CsYHf2O6 (space group #162) by r²SCAN0, of the electrons alone, at long wavelengths -> optical anisotropy Δn 0.235, refractive index 1.660
BeB7As7Te (space group #25) by HSE06 -> net magnetic moment μ 0.0 μB/atom
La2ScAlO6 (space group #14) by MPB, on r²SCAN with the gap of HSE06 -> short-wavelength limit of anomalous group-velocity dispersion in a waveguide 545 nm
PbSi2O6 (space group #162), bands: hse06, direction: fastest, kelvin: 300, field: 100, length: 50 by ensemble Monte Carlo (on r²SCAN's valleys corrected by HSE06) -> longitudinal electron mobility (∥ E, Monte Carlo) 330 cm²/Vs
C2F6 (space group R-3) by r²SCAN+rVV10 -> average volume per atom 12 Å3/atom
Sc25Pt4Au21Sn21Sb4 (space group #160) by r²SCAN+rVV10 -> average volume per atom 22 Å3/atom
Fe2IrAg4Au5 (space group #123) by r²SCAN -> bulk modulus K 143 GPa
2H-gallium(II) sulfide by PBEsol, with HSE06's band energies -> μ(m*_DOS/m_0)^(3/2) for electrons 180 cm²/Vs, electron mobility μ_n parallel to c (tetragonal, trigonal or hexagonal symmetry) 19 cm²/Vs, valley factor for conduction electrons 10.5
Cu3Rh4O8 (space group #166), u: 1.0, j: 0.1, double counting: following, bands: r2scan, kelvin: 600 by r²SCAN+DMFT at 600 K with U = 1 eV and J = 0.1 eV (remark: with mostly assumed scattering) -> κ_e(600 K) from paramagnetic DMFT 1.4 W/m-K
PtTiO4 (space group #65), temperature: 300, mass of: Pt, mass: 47.9 by Boltzmann equation in r²SCAN+U, with Pt's mass set to 47.9 -> κ_C/(κ_P + κ_C) at T = 300 K (phonon BTE, r2SCAN+U, mass substitution on one element) 1.58 %, 4ph share of the total scattering rate of heat-carrying phonons at 300 K (r2SCAN+U phonon BTE, mass substitution on one element) 9.1 %, phonon mean free path at 50% cumulative lattice thermal conductivity at 300 K (BTE, r2SCAN+U, one element's mass changed) 41.7 nm, κ_L along a at 300 K (r2SCAN+U BTE, one element's mass changed) 19.94 W/m-K, κ_ph along b (300 K, Peierls–Boltzmann equation, r²SCAN+U, mass substitution on one element) 17.50 W/m-K, lattice thermal conductivity along the c axis at 300 K (BTE, r2SCAN+U, one element's mass altered) 43.49 W/m-K
CaAlAsO4 (space group #37) by r²SCAN (remark: without LO-TO splitting) -> highest-frequency Γ mode without LO–TO splitting 829 cm^-1
Ta2Tc5Ge2 (space group #156) by r²SCAN -> net magnetic moment μ 0.0 μB/atom
strontia (space group #194) by HSE06's gap, shifted by Allen-Heine-Cardona theory (PBEsol) and a learned potential's expansion (of a structure that only it relaxed) -> calculated 300 K electronic bandgap 4.41 eV; vs experiment: SrO (Fm-3m): band gap = 5.8 eV
Li3Ag2F4 (space group #166) by r²SCAN -> shear modulus of elasticity 36 GPa, modulus of elasticity in tension 94 GPa
ScAlTeO6 (space group P312), (11-22) surface by r²SCAN -> IP 7.1 eV
Ba13GeO14 (space group #11), gap: HSE06, wavelength: 589, thickness: 500 by r²SCAN with independent particles and HSE06's gap, where absorption reaches 1 per μm (remark: 0.39 eV above the gap) -> photon energy at which the absorption coefficient reaches 1 μm⁻¹ 1.50 eV
WSi2As2P2 (space group R3m) by rev-vdW-DF2 -> ΔE_f -0.2 eV/atom
Li2CrTi9N12 (space group #65), wavelength: 633, thickness: 10 by r²SCAN, from the optical spectrum -> plasma frequency of the conduction electrons 3.76 eV
HfZrOs2Sb2 (space group #115) by r²SCAN -> ΔE_f -0.4 eV/atom
Ag2Te3 (space group R-3m) by r²SCAN+rVV10 -> plasma frequency ω_p along a 5.76 eV, b-axis plasma energy ħω_p 5.76 eV, c-axis plasma energy ħω_p 5.89 eV, ω_p (maximum over directions) 5.89 eV
PdSnS (space group P213) by r²SCAN+rVV10 -> net magnetic moment μ 0.0 μB/atom
Hf2(BO4)(PO4) (space group #119) by r²SCAN -> bulk modulus K 235 GPa
hexagonal cadmium(II) sulfide by r²SCAN+rVV10 -> a-axis lattice thermal conductivity at 300 K (r2SCAN, phonon BTE) 10.42 W/m-K, lattice contribution to the thermal conductivity along b at 300 K (Boltzmann transport, r2SCAN meta-GGA) 10.42 W/m-K, c-axis phonon thermal conductivity κ_ph at T = 300 K (Boltzmann transport equation, r²SCAN meta-GGA) 11.28 W/m-K, phonon mean-free-path at a normalised accumulated thermal conductivity of 0.5 at 300 K (Peierls–Boltzmann equation, r²SCAN) 89.6 nm, κ_L (avg., isotopically pure, 300 K, r2SCAN-BTE) 11.14 W/m-K, r2SCAN BTE 4ph share of heat-carrying phonon scattering at T = 300 K 38.4 %; vs experiment: thermal conductivity = 14 W/(m K) (greenockite, in the basal plane), thermal conductivity = 16 W/(m K) (greenockite, along c)
ReSi2 (space group I4/mmm) by PBEsol -> net magnetic moment μ 0.0 μB/atom
Cu3Ta7O19 (space group #176) by HSE06 -> calculated bandgap energy 2.5 eV
Zn4Ga5Al3O16 (space group #166) by HSE06 -> calculated bandgap energy 4.9 eV
Tb8P2Se7 (space group #162) by r²SCAN, for the best-conducting or the mean polarisation -> lowest plasmon energy (best-conducting or mean polarization) 1.79 eV
Pb2SeS (space group R-3m), (10-17) surface by r²SCAN -> surface energy γ 0.3 J/m^2
Li6CaSn2Bi (space group #71) by r²SCAN -> net magnetic moment μ 0.0 μB/atom
ScBeSi (space group P63/mmc), spin-orbit: if heavy by r²SCAN -> r2SCAN resistivity of a square wire of width 8 nm at 300 K, including any spin-orbit correction 25.5 μΩ-cm, density × phonon-limited electrical resistivity at 300 K 43.0 μΩ cm g/cm³
ScTiCu3 (space group I4mm) by r²SCAN -> net magnetic moment μ 0.2 μB/atom
ThFe2P2 (space group #154) by r²SCAN -> ΔE_f -0.8 eV/atom